Computed values

compound	symmetry	case	method	result
Ga2HgSe2	-	slab cut parallel to the (010) plane, approximately 9 Å in thickness, {11-20}-oriented in the parent hexagonal frame, tellurium in place of the outermost selenium	HSE06	electron affinity (EA) 3.84 eV
TiW (110) surface	No. 67	t_film = 6.4 Å	r2SCAN	E_vac − EF 3.80 eV